Computed values

formula, symmetry, functional, net magnetization [Bohr magnetons per atom]
tetragonal VF₂, "I4/m, tetragonal", r²SCAN+U, 0.00
orthorhombic CuNi₂Se₆, "Pbca, orthorhombic", r2SCAN meta-GGA, 0.00
orthorhombic MgWO₄·H₂O, "Pnma, orthorhombic", r2SCAN meta-GGA, 0.00
tetragonal CsAu₃Ga₄, "P4/mmm, tetragonal", r²SCAN+rVV10, 0.00